First-principles data

| Compound | Space group | Case | Functional | Remark | Calculated smallest valence-to-conduction band gap at the same k-point [eV] | measured |
|---|---|---|---|---|---|---|
| B2PSb | P-4m2 | - | r2SCAN | - | 0.801 | - |
| Ba2GaNbO6 | Fm-3m | +3% biaxial strain in the (111) plane | optB88-vdW | - | 2.986 | - |
| Ba2Br2MgS2 | I4/mmm | -1% biaxial strain in the (100) plane | r²SCANh | - | 3.898 | - |
| KNaZn3O4 | Cm | - | PBEsol | - | 1.161 | - |
| ordered AgAlS0.5Te0.5Se | C2 | -1% biaxial strain in the (001) plane | HSE06 | - | 2.367 | - |
| Cu2SnTe3 | Imm2 | +3% biaxial strain in the (010) plane | HSE06 | doubtful | 0.236 | - |
| Na2Li2SrP2 | R-3m | - | PBEsol | - | 1.190 | - |
| cinnabar HgTe | - | - | DD-r²SCANH | - | 1.511 | HgTe (zincblende, F-43m): band gap = 0.0 eV (298 K, zero-gap, direct) |